| compound | case | theory | remark | log10 of the equilibrium fractional coverage by the intact molecule, ignoring reactions (250 °C) |
|---|---|---|---|---|
| a-SiO₂ with an OH site density of 4.1 sites/nm² | tetrakis(ethylmethylamido)hafnium adsorbed on a full inhibitor layer of acetic acid (bound by AcOH + OH* → C2H3O2* + H2O; 3.4 per nm²), 1.45 nm² surface unit cell, gas-phase pressure of 10 Pa | transition-state theory on ωB97M-V//r2SCAN+rVV10 | not checked against measurements; one patch of a glass that a learned potential made; the slab has a lower form; with estimated vibrations | -11.4 |